{"formula": "Ru(0001) with an adatom", "case": "added Ru atom (originally bonded to 3 Ru) carrying 5 CO, 1.57 nm² surface cell", "xc": "r2SCAN+rVV10", "remark": "a state may be metastable; its electronic state is in doubt", "Bader partial charge on the ruthenium atom [e]": 0.75, "combined Bader charge of the ligands [e]": -1.94, "displacement of the Ru atom away from the surface [Å]": 0.57, "smallest bond length linking the ruthenium atom to the surface [Å]": 2.74, "number of surface atoms still bonded to the Ru atom": 2}
{"formula": "non-defect Zn-O bond near the interface of a-InGaZnO4 covered by a-HfO2", "case": "0.4 Å into the amorphous HfO2 from interface 1, total charge 0, reaction: Zn-O + H2 → Zn-H + H-O", "xc": "r2SCAN", "remark": "one path at one site in one model; the reactants have a lower arrangement; the products have a lower arrangement; not checked against measurements", "reaction energy ΔE_r (E_FS − E_IS) [eV]": 0.39}
{"formula": "mono-H-terminated Si(100)-(2×1) (one H bonded to each dimer atom)", "case": "etch step (*Si)Si(OH)3 + HF(g) → *SiH + SiF(OH)3(g) (HF breaking the last Si-Si back bond; once the site has reacted with 2 H2O), 1.18 nm² surface cell", "xc": "transition-state theory on HSE06-D3(BJ)//r2SCAN+rVV10", "remark": "r2SCAN+rVV10 missed its lab check on barriers", "common logarithm of the reaction frequency per free site in s⁻¹ at 25 °C, gas supplied at 1 Torr": -17.4, "common logarithm of the reaction frequency per free site in s⁻¹ at 250 °C, gas supplied at 1 Torr": -8.8, "common logarithm of the reaction frequency per free site in s⁻¹ at 600 °C, gas supplied at 1 Torr": -4.1, "log10 k_ads→TS (s⁻¹) at 25 °C, adsorbed state as reactant": -13.9, "log10 k_ads→TS (s⁻¹) at 250 °C, adsorbed state as reactant": -2.5, "log10 k_ads→TS (s⁻¹) at 600 °C, adsorbed state as reactant": 3.6}
{"formula": "gaseous Cl", "xc": "ωB97M-V//ωB97X-D3(BJ)", "spin multiplicity M of the ground electronic state": 2}